Simulation summary

| Crystal | Space group | Case | Theory | Remark | Result |
|---|---|---|---|---|---|
| Sr3Al2O6 | I4/mmm | - | r2SCAN meta-GGA | - | average on-site force constant of Sr 148 N/m; average on-site force constant of Al 322 N/m; average on-site force constant of O 185 N/m |
| HfMn2Si2 | I4/mmm | - | DFT (PBEsol) | - | 300 K current-weighted mean free path of conduction electrons 10 nm; transport spin polarization P (majority minus minority) 37 % |
| BiInMnO₆ | No. 163 | - | r²SCAN+U | - | average on-site force constant of Bi 472 N/m; average on-site force constant of Mn 449 N/m; average on-site force constant of In 194 N/m; average on-site force constant of O 208 N/m |
| Al₂BaSi₂ | No. 63 | - | r2SCAN meta-GGA | - | room-temperature resistivity 61 uOhm cm |
| AgCaO₄V | No. 62 | - | r2SCAN meta-GGA | - | rms atomic displacement of silver per Cartesian direction at 298 K 0.158 Å; rms atomic displacement of calcium per Cartesian direction at 298 K 0.095 Å; rms atomic displacement of vanadium per Cartesian direction at 298 K 0.078 Å; rms atomic displacement of oxygen per Cartesian direction at 298 K 0.110 Å |
| LaCoGe3 | I4mm | - | r2SCAN meta-GGA | - | T_c using a Morel–Anderson pseudopotential μ* of 0.10 0.00 K; T_c using a Morel–Anderson pseudopotential μ* of 0.16 0.00 K |
| Ca₂N₄WZn | No. 31 | - | r2SCAN meta-GGA | - | powder SHG coefficient 3.56 pm/V; largest second-harmonic generation d coefficient for all-parallel polarisations 6.39 pm/V; Miller's delta 0.047 pm/V |
| Al₂Ba₃N₄ | No. 52 | calculated at 300 K | r2SCAN meta-GGA | - | frequency at which the normalised accumulated lattice thermal conductivity for 100 nm crystallites reaches 50% 228 cm^-1; frequency at which the normalised accumulated lattice thermal conductivity for 100 nm crystallites reaches 90% 440 cm^-1 |
| graphite (C) | P63/mmc | at 600 K | r²SCAN+rVV10 | - | cubic-to-harmonic force ratio in percent at classical thermal displacements 11; percent 4-phonon contribution to τ⁻¹ of heat-carrying phonons 7; percent of lattice heat conduction due to interband phonon tunneling 0.00 |
| Ba(SCN)Cl·H2O | Pnma | - | r²SCAN+rVV10 | - | rms atomic displacement of barium per Cartesian direction at 298 K 0.118 Å; rms atomic displacement of carbon per Cartesian direction at 298 K 0.129 Å; rms atomic displacement of oxygen per Cartesian direction at 298 K 0.186 Å; rms atomic displacement of nitrogen per Cartesian direction at 298 K 0.152 Å; rms atomic displacement of hydrogen per Cartesian direction at 298 K 0.231 Å; rms atomic displacement of sulfur per Cartesian direction at 298 K 0.146 Å |
| chalcopyrite GaAlAs2 | I-42d | - | r2SCAN meta-GGA | - | orientationally averaged static dielectric constant ε(0) 11.7; mean polar phonon frequency 40 meV; ⟨ħω_ph⟩ 26 meV |
| YInSe2 | R3m | - | r2SCAN meta-GGA | signs depend on the cell's orientation | NLO coefficient d22 24.8 pm/V; NLO coefficient d33 -18.3 pm/V; NLO coefficient d31 9.68 pm/V |